Computed values

| formula | system | theory | remark | result |
|---|---|---|---|---|
| Al-Sb bond breaking by HF(aq) in AlSb modeled as an Al(OH)$_2$(H$_2$O)-SbH$_2$ cluster | 3 extra explicit H2O, [etchant] = 1 M, incoming ligand coordinates to the metal first | ωB97M-V/SMD//B3LYP-D4 | this method missed its lab check; the metal has fewer neighbors than in many solids, so may react far more easily than its film; the metal may hold too few waters; ωB97M-V's barriers on metals are below measured ones | Gibbs energy of activation at 25 °C taken as the largest increase from the reactants or any preceding minimum 31.6 kJ/mol; log10 k (Eyring, per bond, k in s⁻¹, 25 °C, 1 M etchant) 7.2 |
| hydrolysis of the Si-Si bond in SiH(SiH$_3$)(OH)-SiH$_3$ (a cluster model of silicon) in aqueous solution | alt. to lowest path found, direct mechanism with no adduct intermediate, pure H₂O, 3 additional explicit H₂O | ωB97M-V/SMD//B3LYP-D4 | this method missed its lab check | Gibbs energy of activation at 25 °C taken as the largest increase from the reactants or any preceding minimum 103.3 kJ/mol |
| aqueous cleavage of the Ga-O bond of Ga(OH)2(H2O)-OIn(OH)2(H2O) (a cluster model of an oxide of In, Ga, Zn or Sn, such as IGZO or ITO) by oxalic acid | 3 extra explicit H2O, [etchant] = 1 M, incoming ligand coordinates to the metal first | r²SCAN-D4/SMD//B3LYP-D4 | this method missed its lab check; the metal has fewer neighbors than in many solids, so may react far more easily than its film; the metal may hold too few waters; ωB97M-V's barriers on metals are below measured ones; forms with a further bridge, which can be much lower, were left out | Gibbs energy of activation at 25 °C taken as the largest increase from the reactants or any preceding minimum 46.1 kJ/mol; log10 k (Eyring, per bond, k in s⁻¹, 25 °C, 1 M etchant) 4.7 |
| reaction Si(OH)$_3$-OTi(OH)$_3$ + H2O (aqueous Si–O cleavage, Ti silicate cluster model) | associative route in pure H₂O, 3 explicit waters in addition to the reactants | LC-ωPBE-D3(BJ)/SMD//B3LYP-D4 | this method missed its lab check; the metal has fewer neighbors than in many solids, so may react far more easily than its film; the metal may hold too few waters; forms with a further bridge, which can be much lower, were left out | Gibbs energy of activation at 25 °C taken as the largest increase from the reactants or any preceding minimum 68.1 kJ/mol; per-bond log10 TST rate (rate in s⁻¹) in water alone at T = 25 °C 0.9 |